DFT (r2SCAN) gives sulfur at the sigma-3 (110) CSL twist boundary of body-centred cubic Mo (substituting on the most open Mo site, one solute atom per 0.84 nm²) (remark: this method missed its lab check) an energy of the segregated solute minus that of the solute on a substitutional site in bulk Mo of -0.22 eV.